First-principles data

DFT-r2SCAN predicts that Zr2FeRh (Fm-3m) has a density of 8.25 g/cc, an energy relative to competing phases of 74 meV per atom, a cohesion energy of 5.81 eV atom⁻¹ and an electronic density of states at the Fermi level N(EF) of 0.47 per eV per atom.
DFT-r2SCAN gives Pr₄Mn₈GeSi₃C₄ (P4mm, #99) a ΔEf of -0.24 eV atom⁻¹.